Simulation summary

crystal & case & functional & remark & electronic energy of the product complex relative to the separated reactants [kJ/mol] \\
\hline
the aqueous cleavage of the Si-N bond of Si(NH2)F2-NHSiH3 (a cluster model of silicon nitride) by water (helped by NH3) & 3 further explicit waters, etchant at 1 mol/L, associative path & ωB97M-V/SMD//B3LYP-D4 & this method missed its lab check & -119.0 \\